Compound	Case	Theory	Remark	Result
bare Ta(110) surface	ordered monolayer of the phosphonic acid C10H6F17O3P (R-PO(OH)2 → RPO3H* + ½ H2, R = 1H,1H,2H,2H-perfluorodecyl), 3.26 molecules/nm², 1 per cell	r2SCAN+rVV10 on rev-vdW-DF2 geometries	this kind of calculation missed its lab check; such changes were mostly too negative	overlayer-induced change in work function ΔW -2.02 eV
bare Ag(111)	ordered monolayer of the phosphonic acid C12H27O3P (R-PO(OH)2 → RPO3H* + ½ H2, R = dodecyl), 3.97 molecules per nm², 2 per cell	BEEF-vdW on rev-vdW-DF2 geometries	this kind of calculation missed its lab check; such changes were mostly too negative	overlayer-induced change in work function ΔW -0.40 eV
bare W(110) surface	ordered monolayer of the sulfonic acid C8H18O3S (R-SO3H → RSO3* + ½ H2, R = octyl), 4.04 molecules/nm², 2 per cell	rev-vdW-DF2	this kind of calculation missed its lab check; such changes were mostly too negative	overlayer-induced change in work function ΔW -3.29 eV
clean ($\bar{1}$11) surface of monoclinic HfO$_2$	ordered monolayer of the amine C10H6F17N (R-NH2 → RNH2*, R = 1H,1H,2H,2H-perfluorodecyl), 3.44 molecules/nm², 3 per cell	r2SCAN+rVV10 on rev-vdW-DF2 geometries	this kind of calculation missed its lab check; such changes were mostly too negative	ΔΦ (vacuum level shift, no band bending) -1.27 eV
H-terminated Si(111) (one H per surface Si atom)	ordered monolayer of the alkyne C10H18 (Si-H* + R-C≡CH → Si-CH=CHR*, R = octyl), 3.13 molecules/nm², 2 per cell	optB88-vdW on rev-vdW-DF2 geometries	this kind of calculation missed its lab check; such changes were mostly too negative	ΔΦ (vacuum level shift, no band bending) -0.91 eV
bare Cu(111) surface	ordered monolayer of the phosphonic acid C11H23O3P (R-PO(OH)2 → RPO3H* + ½ H2, R = undec-10-enyl), 4.55 molecules/nm², 1 per cell	BEEF-vdW on rev-vdW-DF2 geometries	this kind of calculation missed its lab check; such changes were mostly too negative	overlayer-induced change in work function ΔW -0.51 eV
clean alpha-Al$_2$O$_3$ (0001)	ordered monolayer of the phosphonic acid C8H19O3P (R-PO(OH)2 → RPO3H* + H*, R = octyl, H* on a surface anion), 5.11 molecules/nm², 1 per cell	optB88-vdW on rev-vdW-DF2 geometries	this kind of calculation missed its lab check; such changes were mostly too negative; protons moved, so the layer isn't quite the equation's product; includes a rearrangement of the surface	ΔΦ (vacuum level shift, no band bending) -0.21 eV
bare Ru(0001)	ordered monolayer of the phosphonic acid C4H11O3P (R-PO(OH)2 → RPO3H* + ½ H2, R = butyl), 4.54 molecules per nm², 2 per cell	rev-vdW-DF2	this kind of calculation missed its lab check; such changes were mostly too negative	overlayer-induced change in work function ΔW -2.74 eV
clean (001) surface of monoclinic WO$_3$	ordered monolayer of the phosphonic acid C10H6F17O3P (R-PO(OH)2 → RPO3H* + H*, R = 1H,1H,2H,2H-perfluorodecyl, H* on a surface anion), 1.84 molecules/nm², 1 per cell	rev-vdW-DF2	this kind of calculation missed its lab check; such changes were mostly too negative; protons moved, so the layer isn't quite the equation's product	ΔΦ (vacuum level shift, no band bending) -0.62 eV
bare Co(0001) surface	ordered monolayer of the amine C12H27N (R-NH2 → RNH2*, R = dodecyl), 4.76 molecules/nm², 1 per cell	rev-vdW-DF2	this kind of calculation missed its lab check; such changes were mostly too negative	overlayer-induced change in work function ΔW -2.96 eV
bare Mo(110) surface	ordered monolayer of the thiol C6H5F9S (R-SH → RS* + ½ H2, R = 1H,1H,2H,2H-perfluorohexyl), 3.58 molecules/nm², 1 per cell	optB88-vdW on rev-vdW-DF2 geometries	this kind of calculation missed its lab check; such changes were mostly too negative; noisy by about 0.05 eV	overlayer-induced change in work function ΔW 0.13 eV
pristine anatase TiO$_2$(101)	ordered monolayer of the thiol C12H23F3S (R-SH → RS* + H*, R = 12,12,12-trifluorododecyl, H* on a surface anion), 2.58 molecules/nm², 1 per cell	rev-vdW-DF2	this kind of calculation missed its lab check; such changes were mostly too negative; protons moved, so the layer isn't quite the equation's product	ΔΦ (vacuum level shift, no band bending) -0.65 eV
(101)-oriented α-cristobalite SiO$_2$ with 4.9 × 10¹⁴ single ≡Si-OH groups per cm²	ordered monolayer of the silanetriol C6H7F9O3Si (O-H* + R-Si(OH)3 → O-Si(OH)2R* + H2O, R = 1H,1H,2H,2H-perfluorohexyl), 2.45 molecules/nm², 1 per cell	optB88-vdW on rev-vdW-DF2 geometries	this kind of calculation missed its lab check; such changes were mostly too negative; the silanes aren't cross-linked	ΔΦ (vacuum level shift, no band bending) 0.72 eV
bare Pt(111)	ordered monolayer of the thiol C6H6S (R-SH → RS* + ½ H2, R = phenyl), 5 molecules per nm², 2 per cell	BEEF-vdW on rev-vdW-DF2 geometries	this kind of calculation missed its lab check; such changes were mostly too negative	overlayer-induced change in work function ΔW -2.28 eV